CrRhIr6 [P4/mmm, #123] | r2SCAN | ⟨V_Bader⟩(Cr) 8.7 Å³ | ⟨V_Bader⟩(Rh) 12.7 Å³ | ⟨V_Bader⟩(Ir) 15.0 Å³
calcium stannate (CaSnO3) [C2/c, #15] | r2SCAN | formation enthalpy -2.47 eV atom⁻¹